Ag2Hg3Ga2S2Cl6 (space group P-1) was studied in HSEsol, where its electronic dielectric constant equals 4.22, its lowest Γ-point optical vibrational wavenumber equals 13 cm-1 and its ω_max(Γ) with LO–TO splitting equals 397 cm-1.

Mg4BeSi10O25 (space group Cmme) was studied in DFT (LDA), where its electronic dielectric constant equals 2.34, its lowest Γ-point optical vibrational wavenumber equals -32 cm-1 and its ω_max(Γ) with LO–TO splitting equals 1252 cm-1.

Tl2BaO4 (space group I4/m) was studied in r2SCANh, where its electronic dielectric constant equals 3.92, its lowest Γ-point optical vibrational wavenumber equals 23 cm-1 and its ω_max(Γ) with LO–TO splitting equals 640 cm-1.

TlPb2InSe4 (space group C2/m) was studied in DFT (r2SCAN), where its electronic dielectric constant equals 11.63, its lowest optical phonon frequency equals 37 cm-1, its ω_max(Γ) with LO–TO splitting equals 176 cm-1, its greatest of the three principal refractive indices equals 3.57 and its mean Born dynamical charge on In equals 4.38 e.